Simulation summary

[AM05] Mn2FeCoNi8 (Fmmm) (remark: not the ground state; doubtful: it includes the strain energy of another functional's geometry): ΔHf = 0.01 eV atom⁻¹
[GGA-PBEsol] GaAl3N2As2 (P3m1): ΔHf = -0.36 eV atom⁻¹
[MACE-MPA-0 (machine-learned potential)] NbAuAl (I4mm): ΔHf = -0.32 eV atom⁻¹
[GGA-PBEsol] Hf4RhCu (P4/mmm): ΔHf = -0.37 eV atom⁻¹